DFT results

With TASK on r²SCAN geometries, we obtain for MgZnO2(Pmc21):Sb_Mg 6.25%, 1.3×10²¹ cm⁻³ (ordered alloy, charge-neutral dopants repeated periodically, cell at the pristine-host r2SCAN lattice, dopant site symmetry m (Cs), spin-orbit omitted) (remark: the same calculation in HSE06 missed its lab check; another form is close in energy, and other methods may prefer it) an a-axis optical effective mass of the pure host with the Fermi level rigidly shifted to give the same electron density of 0.502 m₀, an electron optical effective mass along b from the rigid bands of the pristine host at equal carrier density of 0.531 m₀ and a Drude effective mass in the c direction of the dopant-free host with the same number of electrons in rigid bands of 0.513 m₀.

With PBEsol, we obtain for the band of the rock of CH3 bonded to Si (mixed with the antisymmetric Si-C stretch of CH3 bonded to Si; the lower in wavenumber of 2 such; 2 modes per cell) at the reacting site after the step SiMe3(NMe2) → SiMe3* + NMe2* on clean (-111) surface of ZrO2 in the monoclinic phase (1.3 nm² surface cell) (remark: not checked against measurements; the product may have lower forms) an IR intensity per cell with the field normal to the surface of 0.6 km/mol.

Calculations on Pd migration along the Ti-terminated Ir(111)/TiN(111) coincidence interface (domain-matched at 16:13 surface unit cells, 13.9° twist, TiN carrying strains of 0.8% and 0.8%) with PBEsol (remark: the same calculation in r2SCAN missed its lab check; an idealized interface; metastable, as the host can rebuild around the defect) yield a segregation energy, E_seg, with respect to the most stable bulk site in Ir (negative for attraction) of -0.30 eV.

Calculations on cleavage fracture on a (10-10) plane decorated with C_N substitutional defects in hexagonal tantalum nitride (P-6m2) (WC structure type, 2.95 C/nm² = 1 per 4 primitive 2D cells, no net cell charge, interplanar spacing at the cut 1.70 Å, terminations N and Ta on the two faces) with r2SCAN (remark: r2SCAN probably overstates the clean faces' magnetism; the guest affects this cut only indirectly) yield a decohesion energy without relaxation at a separation of 2.2 Å beyond the equilibrium interplanar spacing of 6.348 J m⁻² and a decohesion energy for complete rigid separation of 6.613 J m⁻².